Calculated properties

| crystal | case | theory | remark | diffusion barrier of the Th_IrV_Ir pair along [$\bar{1}$01] [eV] | diffusion barrier of the Th_IrV_Ir pair along [1$\bar{2}$1] [eV] |
|---|---|---|---|---|---|
| Th diffusion along the coincidence interface of Ir(111) with bcc Ta(110) | matched at 6:5 surface cells, rotated by 19.5°, Ta strained by 0.8% and -1.3% | r2SCAN meta-GGA | this method missed its lab check; an idealized interface; may depend on the cell's width | 2.38 | 2.38 |